We ran HSEsol on orthorhombic NbRh in Pmma, No. 51 and found that its near-Fermi-level density of states (DOS, window half-width ≈ 0.4 eV) is 0.688 states/eV per atom.

We ran r2SCAN on triclinic KGaBr₆ in P1, No. 1 (at the lattice parameters of RbGaBr₆) (remark: doubtful) and found that its electron band mass is 2.18 m_0.

We ran r2SCAN on cubic MnRhAgSn in F4̄3m, No. 216 and found that its bulk modulus K is 134 GPa.

When BaMgInGa2 in F222 is calculated with PBEsol, the E_f is -0.44 eV atom⁻¹.

We ran LAK on WMo3Se8 in P-6m2 (remark: doubtful: it includes the strain energy of another functional's geometry) and found that its E_f is -0.60 eV atom⁻¹.

We ran SevenNet-l3i5 (machine-learned potential) on Nb4VRu5 in P4/mmm and found that its V/N is 15.7 Å3/atom.

When tetragonal Hf₂V₂SiGe in I4mm, No. 107 is calculated with HSE06, the calculated band-gap energy is 0.00 eV.

We ran r2SCAN on orthorhombic HfZr₃CN₂ in Imm2, No. 44 and found that its V/N is 14.0 Å3/atom.

We ran PBEsol on tetragonal SrCuSeF in P4/nmm, No. 129 (at the lattice parameters of SrCuSF) and found that its electron band mass is 0.27 m_0.

When rhombohedral ordered Sn₀.₆Si₀.₄ in R3̄m, No. 166 (external pressure of 1.5 GPa) is calculated with r2SCAN, the V/N is 28.0 Å3/atom.

We ran r2SCAN on orthorhombic Cr₂ZrTi₂CO₄ in Imm2, No. 44 (at the lattice parameters of Cr₂ZrTi₂CN₄) (remark: doubtful) and found that its calculated band-gap energy is 0.00 eV.

When hexagonal Pd₂Sn₃ in P6₃/mmc, No. 194 (-4.5% biaxial strain parallel to (101̄0)) is calculated with HSE06, the V/N is 20.7 Å3/atom.